Relaxed structures from a DFT study of atomic H adsorbed on Si-terminated IrSi(011) (axes b < a < c) precovered with 8.9 Cl per nm²

They can include metastable forms and reference structures, such as a clean host or a free molecule. Learned potentials proposed many of the starting structures, and made any amorphous part.

A slab (Cl14HIr48Si48), relaxed in rev-vdW-DF2 with the first 48 atoms held:
111
Lattice="13.176 0 0 -5.5698 11.9409 0 0 0 22.5" pbc="T T F"
Si 6.923 2.416 6
Si -0.296 2.818 6
Si 2.237 5.401 6
Si 8.194 5.803 6
Si -2.449 8.386 6
Si 3.507 8.788 6
Si 6.04 11.371 6
Si -1.179 11.774 6
Ir 0.398 0.6 6.788
Ir 4.62 2.107 6.788
Ir 8.888 3.585 6.788
Ir -0.066 5.092 6.788
Ir 4.201 6.571 6.788
Ir 8.423 8.078 6.788
Ir -0.485 9.556 6.788
Ir 3.737 11.063 6.788
Ir 6.696 0.194 7.05
Ir 10.963 1.672 7.05
Ir 2.009 3.179 7.05
Ir 6.277 4.657 7.05
Ir -2.677 6.164 7.05
Ir 1.59 7.643 7.05
Ir 5.812 9.15 7.05
Ir -3.096 10.628 7.05
Si 2.703 0.961 7.837
Si 8.66 1.364 7.837
Si 11.193 3.947 7.837
Si 3.973 4.349 7.837
Si 6.506 6.932 7.837
Si -0.713 7.334 7.837
Si 1.82 9.917 7.837
Si 7.777 10.319 7.837
Si 12.434 0.724 8.916
Si 5.215 1.126 8.916
Si 7.747 3.709 8.916
Si 0.528 4.111 8.916
Si 3.061 6.694 8.916
Si 9.018 7.096 8.916
Si -1.625 9.68 8.916
Si 4.331 10.082 8.916
Ir 10.131 0.415 9.704
Ir 1.222 1.894 9.704
Ir 5.444 3.401 9.704
Ir 9.712 4.879 9.704
Ir 0.758 6.386 9.704
Ir 5.025 7.864 9.704
Ir -3.929 9.371 9.704
Ir 0.339 10.849 9.704
Ir 2.836 4.478 9.945
Ir 2.433 8.952 9.885
Ir 6.648 10.468 9.945
Ir 7.537 1.518 9.984
Ir -1.366 2.993 10.003
Ir 7.125 5.96 9.982
Ir -1.85 7.495 9.994
Ir -2.254 11.938 9.966
Si -1.19 5.296 10.748
Si 4.84 5.626 10.733
Si 7.319 8.25 10.717
Si 0.158 8.631 10.697
Si 2.615 11.229 10.739
Si -4.538 11.602 10.742
Si 3.517 2.282 10.752
Si 9.53 2.648 10.775
Si 0.114 2.038 11.823
Si 6.078 2.498 11.836
Si 8.631 5.047 11.843
Si -3.339 8.431 11.834
Si -0.764 11.016 11.824
Si 5.159 11.429 11.842
Si 1.387 5.453 11.856
Si 3.883 8.035 11.87
Ir 1.574 7.757 12.433
Ir 5.83 9.221 12.541
Ir 6.743 0.264 12.587
Ir 11.003 1.735 12.615
Ir 2.072 3.235 12.551
Ir 6.323 4.757 12.633
Ir -2.614 6.233 12.635
Ir -3.062 10.702 12.574
Ir -0.551 4.26 12.748
Ir 3.662 5.789 12.701
Ir 3.238 10.271 12.743
Ir 4.146 1.333 12.809
Ir 8.393 2.817 12.827
Ir 7.914 7.296 12.8
Ir -1.017 8.774 12.762
Ir 7.5 11.767 12.792
Si 4.285 3.621 13.629
Si -0.281 6.593 13.61
Si 5.586 6.984 13.61
Si 1.029 9.806 13.621
Si 8.971 0.574 13.662
Si 1.911 0.907 13.661
Si 10.405 3.915 13.678
Si 8.042 9.569 13.654
H 5.52 9.511 14.084
Cl 5.535 0.595 14.706
Cl 11.85 0.746 14.714
Cl 0.834 3.585 14.665
Cl 7.167 3.805 14.732
Cl 9.311 6.616 14.72
Cl -2.202 9.717 14.679
Cl 8.862 0.57 15.73
Cl 1.991 0.81 15.726
Cl 4.096 3.748 15.684
Cl 10.51 3.827 15.742
Cl -0.184 6.566 15.672
Cl 5.363 7.098 15.662
Cl 7.927 9.597 15.72
Cl 1.233 9.701 15.673

A slab (Cl14HIr48Si48), relaxed in rev-vdW-DF2 with the first 48 atoms held:
111
Lattice="13.176 0 0 -5.5698 11.9409 0 0 0 22.5" pbc="T T F"
Si 6.923 2.416 6
Si -0.296 2.818 6
Si 2.237 5.401 6
Si 8.194 5.803 6
Si -2.449 8.386 6
Si 3.507 8.788 6
Si 6.04 11.371 6
Si -1.179 11.774 6
Ir 0.398 0.6 6.788
Ir 4.62 2.107 6.788
Ir 8.888 3.585 6.788
Ir -0.066 5.092 6.788
Ir 4.201 6.571 6.788
Ir 8.423 8.078 6.788
Ir -0.485 9.556 6.788
Ir 3.737 11.063 6.788
Ir 6.696 0.194 7.05
Ir 10.963 1.672 7.05
Ir 2.009 3.179 7.05
Ir 6.277 4.657 7.05
Ir -2.677 6.164 7.05
Ir 1.59 7.643 7.05
Ir 5.812 9.15 7.05
Ir -3.096 10.628 7.05
Si 2.703 0.961 7.837
Si 8.66 1.364 7.837
Si 11.193 3.947 7.837
Si 3.973 4.349 7.837
Si 6.506 6.932 7.837
Si -0.713 7.334 7.837
Si 1.82 9.917 7.837
Si 7.777 10.319 7.837
Si 12.434 0.724 8.916
Si 5.215 1.126 8.916
Si 7.747 3.709 8.916
Si 0.528 4.111 8.916
Si 3.061 6.694 8.916
Si 9.018 7.096 8.916
Si -1.625 9.68 8.916
Si 4.331 10.082 8.916
Ir 10.131 0.415 9.704
Ir 1.222 1.894 9.704
Ir 5.444 3.401 9.704
Ir 9.712 4.879 9.704
Ir 0.758 6.386 9.704
Ir 5.025 7.864 9.704
Ir -3.929 9.371 9.704
Ir 0.339 10.849 9.704
Ir 2.842 4.481 9.949
Ir 2.426 8.954 9.928
Ir 6.639 10.466 9.884
Ir 3.31 0.001 9.976
Ir 7.533 1.519 9.975
Ir -1.368 2.989 9.997
Ir 7.129 5.972 9.999
Ir -1.852 7.489 9.977
Si -1.187 5.292 10.748
Si 4.847 5.629 10.741
Si 7.298 8.271 10.736
Si 0.138 8.641 10.704
Si 2.621 11.242 10.733
Si 3.519 2.284 10.755
Si 9.528 2.646 10.786
Si -4.562 11.595 10.77
Si 0.134 2.051 11.827
Si 6.096 2.529 11.838
Si 8.633 5.06 11.845
Si 1.408 5.446 11.829
Si -3.325 8.454 11.836
Si -0.753 11.042 11.823
Si 3.945 8.066 11.878
Si 5.202 11.441 11.858
Ir 1.646 7.703 12.527
Ir 5.937 9.247 12.491
Ir 6.766 0.292 12.587
Ir 11.024 1.751 12.618
Ir 2.093 3.255 12.559
Ir -2.601 6.25 12.614
Ir -3.035 10.706 12.593
Ir 6.338 4.773 12.668
Ir 3.702 5.81 12.72
Ir 3.274 10.276 12.72
Ir 4.159 1.353 12.819
Ir 8.42 2.84 12.85
Ir -0.538 4.284 12.762
Ir 7.938 7.314 12.827
Ir -0.973 8.792 12.774
Ir 7.544 11.802 12.857
Si 4.309 3.639 13.64
Si -0.304 6.597 13.615
Si 5.611 7.044 13.617
Si 1.041 9.872 13.601
Si 8.999 0.579 13.658
Si 1.942 0.926 13.696
Si 10.422 3.929 13.69
Si 8.022 9.592 13.702
H 2.018 7.525 14.075
Cl 5.557 0.63 14.706
Cl 11.859 0.791 14.741
Cl 0.857 3.605 14.674
Cl 9.329 6.619 14.713
Cl -2.196 9.729 14.698
Cl 7.183 3.821 14.761
Cl 5.288 7.25 15.647
Cl 8.879 0.568 15.724
Cl 4.109 3.79 15.694
Cl -0.241 6.583 15.681
Cl 1.242 9.747 15.657
Cl 2.039 0.835 15.761
Cl 10.53 3.844 15.754
Cl 7.925 9.606 15.765

A slab (Cl14HIr48Si48), relaxed in rev-vdW-DF2 with the first 48 atoms held:
111
Lattice="13.176 0 0 -5.5698 11.9409 0 0 0 22.5" pbc="T T F"
Si 6.923 2.416 6
Si -0.296 2.818 6
Si 2.237 5.401 6
Si 8.194 5.803 6
Si -2.449 8.386 6
Si 3.507 8.788 6
Si 6.04 11.371 6
Si -1.179 11.774 6
Ir 0.398 0.6 6.788
Ir 4.62 2.107 6.788
Ir 8.888 3.585 6.788
Ir -0.066 5.092 6.788
Ir 4.201 6.571 6.788
Ir 8.423 8.078 6.788
Ir -0.485 9.556 6.788
Ir 3.737 11.063 6.788
Ir 6.696 0.194 7.05
Ir 10.963 1.672 7.05
Ir 2.009 3.179 7.05
Ir 6.277 4.657 7.05
Ir -2.677 6.164 7.05
Ir 1.59 7.643 7.05
Ir 5.812 9.15 7.05
Ir -3.096 10.628 7.05
Si 2.703 0.961 7.837
Si 8.66 1.364 7.837
Si 11.193 3.947 7.837
Si 3.973 4.349 7.837
Si 6.506 6.932 7.837
Si -0.713 7.334 7.837
Si 1.82 9.917 7.837
Si 7.777 10.319 7.837
Si 12.434 0.724 8.916
Si 5.215 1.126 8.916
Si 7.747 3.709 8.916
Si 0.528 4.111 8.916
Si 3.061 6.694 8.916
Si 9.018 7.096 8.916
Si -1.625 9.68 8.916
Si 4.331 10.082 8.916
Ir 10.131 0.415 9.704
Ir 1.222 1.894 9.704
Ir 5.444 3.401 9.704
Ir 9.712 4.879 9.704
Ir 0.758 6.386 9.704
Ir 5.025 7.864 9.704
Ir -3.929 9.371 9.704
Ir 0.339 10.849 9.704
Ir -1.365 2.986 9.906
Ir 2.842 4.486 9.945
Ir 6.644 10.456 9.941
Ir 3.325 0.004 9.986
Ir 7.526 1.52 9.986
Ir 7.127 5.976 9.983
Ir -1.847 7.478 9.979
Ir 2.437 8.968 9.98
Si 9.542 2.646 10.729
Si -1.174 5.26 10.748
Si 4.845 5.618 10.746
Si 0.143 8.63 10.719
Si 2.625 11.263 10.737
Si -4.531 11.593 10.745
Si 3.51 2.288 10.751
Si 7.317 8.261 10.752
Si 6.074 2.463 11.829
Si 8.646 5.04 11.839
Si 1.394 5.453 11.835
Si 3.92 8.003 11.84
Si -3.296 8.434 11.828
Si -0.721 11.019 11.839
Si 0.103 2.049 11.857
Si 5.203 11.446 11.857
Ir 10.974 1.785 12.496
Ir 2.084 3.25 12.546
Ir 5.886 9.22 12.541
Ir 6.787 0.27 12.631
Ir 6.331 4.723 12.595
Ir -2.598 6.237 12.611
Ir 1.643 7.678 12.589
Ir -3.038 10.693 12.596
Ir 3.261 10.222 12.734
Ir 7.497 11.775 12.739
Ir 4.142 1.306 12.803
Ir 8.401 2.819 12.801
Ir -0.541 4.282 12.784
Ir 3.714 5.793 12.75
Ir 7.947 7.277 12.803
Ir -0.96 8.783 12.789
Si 9.101 0.615 13.618
Si 1.865 0.906 13.649
Si 4.292 3.59 13.624
Si -0.306 6.581 13.643
Si 8.086 9.57 13.618
Si 10.437 3.855 13.682
Si 5.681 6.876 13.654
Si 1.048 9.869 13.653
H 2.03 7.496 14.13
Cl 5.553 0.647 14.726
Cl 0.866 3.603 14.676
Cl 7.181 3.758 14.699
Cl 9.355 6.597 14.716
Cl 4.629 9.545 14.651
Cl -2.192 9.732 14.698
Cl 9.216 0.576 15.678
Cl 1.916 0.815 15.716
Cl 4.106 3.707 15.68
Cl 10.525 3.79 15.744
Cl -0.274 6.575 15.71
Cl 5.729 6.789 15.722
Cl 7.9 9.679 15.674
Cl 1.155 9.791 15.719

A slab (Cl14Ir48Si48), relaxed in rev-vdW-DF2 with the first 48 atoms held:
110
Lattice="13.176 0 0 -5.5698 11.9409 0 0 0 22.5" pbc="T T F"
Si 6.923 2.416 6
Si -0.296 2.818 6
Si 2.237 5.401 6
Si 8.194 5.803 6
Si -2.449 8.386 6
Si 3.507 8.788 6
Si 6.04 11.371 6
Si -1.179 11.774 6
Ir 0.398 0.6 6.788
Ir 4.62 2.107 6.788
Ir 8.888 3.585 6.788
Ir -0.066 5.092 6.788
Ir 4.201 6.571 6.788
Ir 8.423 8.078 6.788
Ir -0.485 9.556 6.788
Ir 3.737 11.063 6.788
Ir 6.696 0.194 7.05
Ir 10.963 1.672 7.05
Ir 2.009 3.179 7.05
Ir 6.277 4.657 7.05
Ir -2.677 6.164 7.05
Ir 1.59 7.643 7.05
Ir 5.812 9.15 7.05
Ir -3.096 10.628 7.05
Si 2.703 0.961 7.837
Si 8.66 1.364 7.837
Si 11.193 3.947 7.837
Si 3.973 4.349 7.837
Si 6.506 6.932 7.837
Si -0.713 7.334 7.837
Si 1.82 9.917 7.837
Si 7.777 10.319 7.837
Si 12.434 0.724 8.916
Si 5.215 1.126 8.916
Si 7.747 3.709 8.916
Si 0.528 4.111 8.916
Si 3.061 6.694 8.916
Si 9.018 7.096 8.916
Si -1.625 9.68 8.916
Si 4.331 10.082 8.916
Ir 10.131 0.415 9.704
Ir 1.222 1.894 9.704
Ir 5.444 3.401 9.704
Ir 9.712 4.879 9.704
Ir 0.758 6.386 9.704
Ir 5.025 7.864 9.704
Ir -3.929 9.371 9.704
Ir 0.339 10.849 9.704
Ir 2.84 4.483 9.948
Ir 2.437 8.952 9.881
Ir 6.639 10.465 9.88
Ir 3.31 0.002 9.969
Ir 7.539 1.523 9.986
Ir -1.364 2.996 10.001
Ir 7.13 5.97 9.993
Ir -1.845 7.5 9.998
Si 4.846 5.634 10.744
Si 7.3 8.267 10.738
Si 0.163 8.635 10.709
Si 2.623 11.233 10.744
Si 3.52 2.285 10.763
Si 9.535 2.651 10.785
Si -1.186 5.3 10.758
Si -4.566 11.599 10.772
Si 0.139 2.063 11.829
Si 6.099 2.537 11.841
Si 8.644 5.077 11.848
Si -3.326 8.46 11.841
Si -0.752 11.047 11.825
Si 1.409 5.481 11.859
Si 3.929 8.076 11.898
Si 5.198 11.45 11.862
Ir 1.603 7.787 12.445
Ir 5.935 9.25 12.482
Ir 6.764 0.292 12.591
Ir 11.027 1.765 12.622
Ir 2.094 3.267 12.563
Ir -2.595 6.257 12.642
Ir -3.038 10.729 12.578
Ir 6.343 4.794 12.663
Ir 3.683 5.827 12.716
Ir 3.279 10.286 12.743
Ir 4.17 1.375 12.835
Ir 8.418 2.847 12.846
Ir -0.529 4.294 12.767
Ir 7.943 7.338 12.843
Ir -0.994 8.803 12.779
Ir 7.545 11.815 12.864
Si 4.306 3.662 13.646
Si -0.258 6.62 13.618
Si 5.603 7.05 13.619
Si 1.059 9.836 13.626
Si 8.998 0.593 13.664
Si 1.948 0.937 13.699
Si 10.426 3.943 13.692
Si 8.004 9.607 13.716
Cl 5.564 0.621 14.713
Cl 11.859 0.803 14.745
Cl 0.856 3.598 14.678
Cl 9.333 6.635 14.731
Cl -2.203 9.737 14.687
Cl 7.189 3.832 14.753
Cl 8.876 0.586 15.73
Cl 4.115 3.809 15.7
Cl -0.146 6.592 15.678
Cl 5.3 7.249 15.652
Cl 1.262 9.727 15.676
Cl 2.048 0.837 15.764
Cl 10.534 3.856 15.756
Cl 7.918 9.625 15.779
